{"compound": "Li2PtO3", "space_group": "C2/m", "method": "r²SCAN", "hole mass (at 9° from the normal to the bc plane) [m_e]": 2.8, "hole mass (along b) [m_e]": 4.7, "hole mass (at 9° from c) [m_e]": 6.3}